Relaxed structures from a DFT study of the reaction O-AlMeCl* + N2H4 → O-AlCl(NHNH2)* + CH4 (co-reactant's ligand exchange; following O-H* + AlMe2Cl → O-AlMeCl* + CH4; the grafted Al is bonded to one O and one OH of the surface) on α-cristobalite SiO2(101) with 4.9 single silanols per nm²

They can include metastable forms, forms that only their symmetry keeps from distorting, and reference structures, such as a clean host or a free molecule. Many lattices were held, and may come from another functional. Learned potentials proposed many of the starting structures, and made any amorphous part.

A slab (1 Al, 1 Cl, 18 H, 2 N, 64 O and 32 Si atoms), relaxed in r2SCAN+rVV10 with the first 40 atoms held:
118
Lattice="12.8567 0 0 -2.0524 12.6918 0 0 0 25" pbc="T T F"
H 7.08 2.814 6
H 3.353 5.987 6
H -0.375 9.16 6
H 8.755 12.333 6
H 1.73 0.184 6.474
H 10.859 3.357 6.474
H 7.132 6.53 6.474
H 3.405 9.703 6.474
O 5.86 1.102 7.332
O 2.133 4.275 7.332
O 11.262 7.448 7.332
O 7.535 10.621 7.332
Si 6.589 2.542 7.355
Si 2.862 5.715 7.355
Si -0.866 8.888 7.355
Si 8.264 12.061 7.355
Si 2.254 0.295 7.843
O 9.267 0.518 7.774
Si 11.383 3.467 7.843
O 5.539 3.691 7.774
Si 7.656 6.64 7.843
O 1.812 6.864 7.774
Si 3.929 9.813 7.843
O 10.941 10.037 7.774
O 0 2.816 7.898
O 9.129 5.989 7.898
O 5.402 9.162 7.898
O 1.675 12.335 7.898
Si 5.232 0.017 8.345
O 2.383 1.84 8.29
Si 1.505 3.19 8.345
O 11.512 5.013 8.29
Si 10.634 6.363 8.345
O 7.785 8.186 8.29
Si 6.907 9.536 8.345
O 4.058 11.358 8.29
O 7.806 2.577 8.414
O 4.078 5.75 8.414
O 0.351 8.923 8.414
O 9.481 12.096 8.414
Si 1.646 8.064 8.845
Si 9.104 1.717 8.86
O 10.408 2.671 8.867
Si 5.378 4.899 8.863
O 6.687 5.844 8.864
O 2.953 9.016 8.868
Si 10.781 11.238 8.853
O -0.775 12.196 8.863
O 5.236 0.659 9.83
O 1.528 3.823 9.827
O 10.644 6.997 9.828
O 7.003 10.167 9.819
O 1.396 7.456 10.318
O 10.595 10.656 10.346
O 8.901 1.151 10.369
O 5.18 4.41 10.394
O 0.041 2.171 11.233
O 5.513 8.46 11.158
Si 6.313 9.864 11.233
O 1.685 11.704 11.218
Si 4.549 0.408 11.268
Si 0.847 3.578 11.264
O 9.25 5.296 11.263
Si 9.993 6.74 11.278
O 5.261 11.075 11.491
O -0.159 4.797 11.595
O 8.954 7.926 11.628
O 3.596 1.644 11.658
Si 1.909 7.685 11.832
Si 9.363 1.325 11.916
Si 5.631 4.613 11.943
Si 11.062 10.87 11.883
O 3.383 7.056 12.005
O -0.331 10.248 12.143
O 10.846 0.751 12.16
O 7.105 4.001 12.164
O 2.045 9.254 12.17
O -1.679 12.442 12.244
O 5.744 0.352 12.378
Si 12.401 1.125 12.378
O 9.41 2.876 12.353
O 1.994 3.586 12.402
Si 8.662 4.308 12.415
O 5.724 6.158 12.429
O 11.164 6.785 12.392
Si 4.886 7.543 12.351
O 7.417 9.894 12.408
Si 1.22 10.638 12.367
Si 5.011 12.171 12.633
Si -0.378 5.916 12.748
O 8.329 0.449 12.838
Si 3.335 2.773 12.799
O 0.895 6.915 12.835
Si 8.765 9.058 12.784
O 9.993 10.107 12.819
O 4.59 3.789 12.866
O 4.986 8.498 13.656
O -0.214 1.81 13.837
H 4.854 10.234 13.806
O 1.584 11.255 13.794
O 8.883 5.023 13.863
O 4.601 11.198 13.964
H 0.684 1.736 14.192
O 2.975 2.116 14.234
H 9.792 5.042 14.197
O -0.707 5.198 14.172
O 8.618 8.374 14.24
H -0.354 4.311 14.315
H 8.49 7.418 14.266
H 4.669 8.361 14.646
H 3.621 1.571 14.71
Al 2.92 11.185 14.877
H 2.27 8.92 15.287
N 2.93 9.571 15.698
Cl 5.125 0.306 15.986
N 4.114 8.791 16.027
H 4.787 9.433 16.443
H 3.871 8.156 16.785

A slab (1 Al, 1 Cl, 18 H, 2 N, 64 O and 32 Si atoms), relaxed in r2SCAN+rVV10 with the first 40 atoms held:
118
Lattice="12.8567 0 0 -2.0524 12.6918 0 0 0 25" pbc="T T F"
H 7.08 2.814 6
H 3.353 5.987 6
H -0.375 9.16 6
H 8.755 12.333 6
H 1.73 0.184 6.474
H 10.859 3.357 6.474
H 7.132 6.53 6.474
H 3.405 9.703 6.474
O 5.86 1.102 7.332
O 2.133 4.275 7.332
O 11.262 7.448 7.332
O 7.535 10.621 7.332
Si 6.589 2.542 7.355
Si 2.862 5.715 7.355
Si -0.866 8.888 7.355
Si 8.264 12.061 7.355
Si 2.254 0.295 7.843
O 9.267 0.518 7.774
Si 11.383 3.467 7.843
O 5.539 3.691 7.774
Si 7.656 6.64 7.843
O 1.812 6.864 7.774
Si 3.929 9.813 7.843
O 10.941 10.037 7.774
O 0 2.816 7.898
O 9.129 5.989 7.898
O 5.402 9.162 7.898
O 1.675 12.335 7.898
Si 5.232 0.017 8.345
O 2.383 1.84 8.29
Si 1.505 3.19 8.345
O 11.512 5.013 8.29
Si 10.634 6.363 8.345
O 7.785 8.186 8.29
Si 6.907 9.536 8.345
O 4.058 11.358 8.29
O 7.806 2.577 8.414
O 4.078 5.75 8.414
O 0.351 8.923 8.414
O 9.481 12.096 8.414
Si 9.105 1.719 8.856
O 10.408 2.674 8.867
Si 5.378 4.894 8.853
O 6.681 5.849 8.865
Si 1.652 8.061 8.856
O 2.953 9.022 8.863
Si 10.782 11.237 8.856
O -0.777 12.197 8.863
O 5.221 0.682 9.819
O 1.509 3.84 9.818
O 10.646 7.008 9.823
O 6.944 10.192 9.815
O 1.484 7.441 10.337
O 8.911 1.154 10.365
O 5.188 4.335 10.359
O 10.597 10.661 10.355
Si 4.502 0.483 11.25
O 9.168 5.367 11.245
O 5.428 8.553 11.203
Si 6.241 9.95 11.235
O 1.62 11.792 11.219
O 0.012 2.224 11.252
Si 0.813 3.636 11.254
Si 9.956 6.785 11.259
O 5.218 11.171 11.53
O 3.553 1.734 11.607
O -0.193 4.864 11.559
O 8.937 8.003 11.57
Si 9.365 1.378 11.907
Si 5.636 4.582 11.897
Si 1.916 7.753 11.874
Si 11.05 10.897 11.898
O 2.029 9.341 12.076
O 10.832 0.786 12.194
O 7.1 3.968 12.179
O 5.765 6.155 12.247
O 3.384 7.156 12.2
O -0.348 10.295 12.198
O -1.71 12.473 12.235
O 9.45 2.941 12.288
O 5.695 0.464 12.363
Si 12.389 1.165 12.393
O 1.963 3.68 12.386
Si 8.65 4.34 12.397
O 11.103 6.821 12.4
Si 4.935 7.531 12.372
O 7.374 9.98 12.388
Si 1.212 10.703 12.373
Si 4.964 12.299 12.644
Si -0.412 5.973 12.726
Si 8.707 9.117 12.727
O 8.296 0.561 12.836
Si 3.293 2.841 12.772
O 0.842 6.99 12.818
O 9.966 10.123 12.829
O 4.566 3.839 12.853
O 8.902 5.039 13.849
O 5.243 8.252 13.81
O 1.611 11.329 13.78
O -0.203 1.837 13.853
O 4.547 11.449 14.043
O -0.74 5.23 14.14
H 6.167 8.196 14.106
O 8.338 8.376 14.133
H 0.711 1.795 14.177
O 2.903 2.172 14.19
H 9.813 4.997 14.177
H 4.965 10.577 14.182
H -0.342 4.365 14.295
H 8.717 7.503 14.292
H 3.547 1.655 14.707
Al 2.84 11.362 14.98
H 3.357 8.013 15.268
N 2.604 8.694 15.292
H 1.819 8.289 15.792
N 3.052 9.889 15.95
Cl 4.943 0.551 16
H 3.318 9.762 16.917

A slab (1 Al, 1 Cl, 18 H, 2 N, 64 O and 32 Si atoms), relaxed in r2SCAN+rVV10 with the first 40 atoms held:
118
Lattice="12.8567 0 0 -2.0524 12.6918 0 0 0 25" pbc="T T F"
H 7.08 2.814 6
H 3.353 5.987 6
H -0.375 9.16 6
H 8.755 12.333 6
H 1.73 0.184 6.474
H 10.859 3.357 6.474
H 7.132 6.53 6.474
H 3.405 9.703 6.474
O 5.86 1.102 7.332
O 2.133 4.275 7.332
O 11.262 7.448 7.332
O 7.535 10.621 7.332
Si 6.589 2.542 7.355
Si 2.862 5.715 7.355
Si -0.866 8.888 7.355
Si 8.264 12.061 7.355
Si 2.254 0.294 7.843
O 9.266 0.518 7.774
Si 11.383 3.467 7.843
O 5.539 3.691 7.774
Si 7.656 6.64 7.843
O 1.812 6.864 7.774
Si 3.929 9.813 7.843
O 10.942 10.037 7.774
O 0 2.816 7.898
O 9.129 5.989 7.898
O 5.402 9.162 7.898
O 1.675 12.335 7.898
Si 5.232 0.017 8.345
O 2.383 1.84 8.29
Si 1.505 3.19 8.345
O 11.512 5.013 8.29
Si 10.634 6.363 8.345
O 7.785 8.186 8.29
Si 6.907 9.536 8.345
O 4.058 11.358 8.29
O 7.806 2.577 8.414
O 4.078 5.75 8.414
O 0.351 8.923 8.414
O 9.48 12.096 8.414
Si 1.643 8.062 8.844
Si 9.105 1.718 8.859
O 10.409 2.672 8.868
Si 5.378 4.898 8.864
O 6.687 5.844 8.864
O 2.953 9.013 8.87
Si 10.784 11.238 8.855
O -0.775 12.2 8.863
O 5.233 0.658 9.831
O 1.531 3.835 9.82
O 10.645 6.998 9.827
O 6.994 10.162 9.825
O 1.369 7.442 10.308
O 8.906 1.15 10.367
O 5.18 4.407 10.395
O 10.625 10.662 10.354
O 0.043 2.176 11.214
O 5.51 8.461 11.174
Si 6.31 9.864 11.246
O 1.699 11.702 11.238
Si 4.552 0.413 11.272
Si 0.841 3.587 11.251
O 9.227 5.317 11.265
Si 9.986 6.753 11.275
O 5.265 11.079 11.516
O -0.176 4.797 11.577
O 8.961 7.953 11.616
O 3.591 1.644 11.661
Si 1.892 7.66 11.818
Si 9.37 1.34 11.911
Si 5.624 4.618 11.945
Si 11.081 10.888 11.896
O 3.365 7.022 11.967
O 10.853 0.768 12.163
O 7.096 4.004 12.175
O 2.041 9.227 12.153
O -0.314 10.275 12.196
O -1.67 12.462 12.25
O 9.414 2.894 12.333
Si 4.852 7.538 12.344
O 5.75 0.371 12.379
Si 12.408 1.144 12.372
O 1.988 3.602 12.387
Si 8.653 4.319 12.416
O 5.714 6.165 12.423
O 11.156 6.786 12.393
O 7.409 9.883 12.428
Si 1.254 10.626 12.385
Si 5.019 12.195 12.639
Si -0.394 5.904 12.741
O 8.338 0.471 12.837
Si 3.323 2.783 12.792
O 0.884 6.9 12.838
Si 8.778 9.071 12.786
O 9.994 10.134 12.818
O 4.581 3.793 12.867
O 4.865 8.46 13.679
O -0.204 1.85 13.822
O 1.683 11.203 13.809
O 8.877 5.02 13.868
H 4.957 10.339 13.963
O 4.621 11.275 14.007
H 0.7 1.79 14.168
O 2.937 2.135 14.224
H 9.789 5.056 14.192
O -0.723 5.165 14.155
O 8.682 8.379 14.241
H -0.413 4.256 14.261
H 8.455 7.443 14.279
H 4.102 8.364 14.385
H 3.58 1.605 14.724
Al 2.968 11.271 14.951
H 2.09 8.228 15.376
N 3.059 8.498 15.55
Cl 5.034 0.434 16
N 3.157 9.846 16.047
H 3.425 7.861 16.251
H 2.826 9.905 17.003

A slab (1 Al, 1 Cl, 18 H, 2 N, 64 O and 32 Si atoms), relaxed in r2SCAN+rVV10 with the first 40 atoms held:
118
Lattice="12.8567 0 0 -2.0524 12.6918 0 0 0 25" pbc="T T F"
H 7.08 2.814 6
H 3.353 5.987 6
H -0.375 9.16 6
H 8.755 12.333 6
H 1.73 0.184 6.474
H 10.859 3.357 6.474
H 7.132 6.53 6.474
H 3.405 9.703 6.474
O 5.86 1.102 7.332
O 2.133 4.275 7.332
O 11.262 7.448 7.332
O 7.535 10.621 7.332
Si 6.589 2.542 7.355
Si 2.862 5.715 7.355
Si -0.866 8.888 7.355
Si 8.264 12.061 7.355
Si 2.254 0.295 7.843
O 9.267 0.518 7.774
Si 11.383 3.467 7.843
O 5.539 3.691 7.774
Si 7.656 6.64 7.843
O 1.812 6.864 7.774
Si 3.929 9.813 7.843
O 10.941 10.037 7.774
O 0 2.816 7.898
O 9.129 5.989 7.898
O 5.402 9.162 7.898
O 1.675 12.335 7.898
Si 5.232 0.017 8.345
O 2.383 1.84 8.29
Si 1.505 3.19 8.345
O 11.512 5.013 8.29
Si 10.634 6.363 8.345
O 7.785 8.186 8.29
Si 6.907 9.536 8.345
O 4.058 11.358 8.29
O 7.806 2.577 8.414
O 4.078 5.75 8.414
O 0.351 8.923 8.414
O 9.481 12.096 8.414
Si 9.105 1.72 8.848
Si 5.38 4.893 8.848
O 10.41 2.673 8.864
O 6.682 5.848 8.868
Si 1.649 8.068 8.863
O 2.958 9.015 8.865
Si 10.774 11.238 8.851
O -0.774 12.19 8.869
O 5.303 0.66 9.82
O 1.551 3.787 9.848
O 10.68 7.007 9.821
O 6.893 10.153 9.84
O 8.898 1.146 10.339
O 5.19 4.298 10.342
O 10.515 10.676 10.34
O 1.442 7.533 10.376
O 1.87 11.56 11.146
Si 4.66 0.3 11.245
O 9.253 5.294 11.194
O 0.096 2.104 11.265
Si 0.888 3.511 11.287
Si 10.017 6.722 11.258
Si 6.297 9.918 11.324
O 5.531 8.488 11.353
O 3.567 1.464 11.585
O -0.106 4.72 11.648
O 8.981 7.901 11.617
O 5.295 11.119 11.717
Si 9.409 1.334 11.862
Si 5.708 4.492 11.865
Si 1.93 7.701 11.919
O -0.299 10.198 11.91
Si 11.073 10.811 11.853
O 10.869 0.665 12.041
O 7.185 3.892 12.088
O 3.402 7.064 12.087
O 9.583 2.899 12.248
Si 8.733 4.268 12.341
O 5.756 6.036 12.293
Si 1.203 10.637 12.322
O -1.668 12.363 12.315
O 5.767 0.394 12.41
Si 12.399 1.046 12.365
O 2.068 3.473 12.421
O 11.179 6.719 12.383
Si 4.935 7.43 12.432
O 2.02 9.241 12.399
O 7.511 9.941 12.392
Si 3.425 2.644 12.648
O 8.36 0.61 12.834
O 4.684 3.618 12.795
Si -0.362 5.865 12.77
Si 8.789 9.03 12.769
O 10.093 9.989 12.839
O 0.903 6.86 12.854
Si 5.062 12.261 12.853
O 1.241 11.497 13.664
O -0.24 1.784 13.808
O 8.925 4.976 13.798
O 5.02 8.001 13.939
O 3.212 1.827 14.134
H 9.821 4.948 14.163
O -0.712 5.136 14.186
O 8.465 8.321 14.191
H -0.437 4.215 14.279
H 8.676 7.384 14.279
H 5.856 8.354 14.265
O 4.844 11.645 14.308
H -0.025 1.21 14.559
H 2.52 2.229 14.684
Al 3.371 0.037 14.831
H 4.122 12.095 14.86
N 2.845 12.651 15.81
Cl 1.565 0.175 16.006
H 3.185 10.712 16.235
H 5.284 0.759 16.297
N 2.875 11.533 16.747
H 1.94 11.339 17.102
